* BaKNbO$_6$Zr [F$\bar{4}$3m, #216], -0.8% biaxial strain in the (001) plane: HSE06@PBE calculated minimum direct energy gap 4.233 eV